First-principles data

With r2SCAN+rVV10, we obtain for an N atom (in C2H6N; bonded to 2 C, and to 2 W of the surface) of the adsorbed product of the step SiMe3(NMe2) → SiMe3* + NMe2* on bare W(110) surface (surface concentration Γ = 0.88 nm⁻²) (remark: the product may have lower forms) a d(N–C) of 1.47 angstrom, a N(adsorbate)-W(surface) bond distance of 2.21 angstrom and a height h above the top non-H atom of the adsorbate-free slab of 1.8 angstrom.

Calculations on an N atom (in a molecule with no bond to the surface; bonded to 2 C and Mo; one of 4 alike) of intact adsorbed Mo(NMe2)4 on a-SiO$_2$ functionalized with OH at 4.1 groups/nm² (surface concentration Γ = 0.69 nm⁻²) with r2SCAN+rVV10 (remark: one small patch, and a learned potential made the glass; the surface is metastable, as it has a lower form; at best metastable, as a reacted form is lower) yield a d(N–C) of 1.46 angstrom, a d(N–Mo) of 1.91 angstrom and a height h above the top non-H atom of the adsorbate-free slab of 1.8 angstrom.

Calculations on an N atom (in C8H27MoN4; bonded to 2 C and Mo) of reacted Mo(NMe2)4 (turned into C8H27MoN4 (with H3 from the slab, on O)) on TiN(111), with a full layer of O in the places of the next N, and H on one O in three (coverage 1.08 per nm²) with r2SCAN+rVV10 (remark: an idealized termination; other products may be lower) yield a d(N–C) of 1.45 angstrom, a d(N–Mo) of 1.96 angstrom and a height h above the top non-H atom of the adsorbate-free slab of 4.2 angstrom.

Calculations on an N atom (in C6H18HfN3; bonded to 2 C and Hf) of the adsorbed product of the step Hf(NMe2)4 → Hf(NMe2)3* + NMe2* on bare Mo(110) (coverage 0.89 per nm²) with r2SCAN+rVV10 (remark: the product may have lower forms) yield a d(N–C) of 1.45 angstrom, a d(N–Hf) of 2.05 angstrom and a height h above the top non-H atom of the adsorbate-free slab of 4.1 angstrom.

Calculations on an N atom (bonded to 2 C and Sn, and to Ru of the surface; one of 2 alike) of intact adsorbed Sn(NMe2)4 on bare Ru(0001) surface (surface concentration Γ = 0.99 nm⁻²) with r2SCAN+rVV10 (remark: partly dissociated, with a bond stretched by over 18%; at best metastable, as a reacted form is lower) yield a d(N–C) of 1.45 angstrom, a d(N–Sn) of 2.46 angstrom, a N(adsorbate)-Ru(surface) bond distance of 2.13 angstrom and a height h above the top non-H atom of the adsorbate-free slab of 2.2 angstrom.

Calculations on an N atom (bonded to 2 C and Hf, and to Ga of the surface) of intact adsorbed Hf(NMe2)4 on a-InGaZnO$_4$ functionalized with OH at 6.9 groups/nm² (surface concentration Γ = 0.86 nm⁻²) with r2SCAN+rVV10 (remark: one small patch, and a learned potential made the glass; the surface is metastable, as it has a lower form) yield a d(N–C) of 1.47 angstrom, a d(N–Hf) of 2.26 angstrom, a N(adsorbate)-Ga(surface) bond distance of 1.99 angstrom and a height h above the top non-H atom of the adsorbate-free slab of 1.1 angstrom.

With r2SCAN+rVV10, we obtain for an N atom (in C8H25HfN4; bonded to 2 C and Hf) of reacted Hf(NMe2)4 (turned into C8H25HfN4 (with H from the slab, on O)) on (0001)-oriented 4H-SiC with a single OH attached to every outermost silicon atom (surface concentration Γ = 1.02 nm⁻²) (remark: an idealized termination; other products may be lower) a d(N–C) of 1.45 angstrom, a d(N–Hf) of 2.11 angstrom and a height h above the top non-H atom of the adsorbate-free slab of 4.4 angstrom.

Calculations on an N atom (bonded to 2 C and Sn; one of 2 alike) of intact adsorbed Sn(NMe2)4 on a-HfO$_2$ functionalized with OH at 6.7 groups/nm² (surface concentration Γ = 0.84 nm⁻²) with r2SCAN+rVV10 (remark: one small patch, and a learned potential made the glass; at best metastable, as a reacted form is lower; a bond of the surface opens) yield a d(N–C) of 1.44 angstrom, a d(N–Sn) of 2.07 angstrom and a height h above the top non-H atom of the adsorbate-free slab of 3.6 angstrom.

With r2SCAN+rVV10, we obtain for an N atom (bonded to 2 C and Zr, and to Si of the surface; one of 3 alike) of intact adsorbed Zr(NMe2)4 on uncovered (111) face of CoSi$_2$ with a terminal silicon–cobalt–silicon trilayer (surface concentration Γ = 0.91 nm⁻²) a d(N–C) of 1.47 angstrom, a d(N–Zr) of 2.32 angstrom, a N(adsorbate)-Si(surface) bond distance of 1.86 angstrom and a height h above the top non-H atom of the adsorbate-free slab of 1.9 angstrom.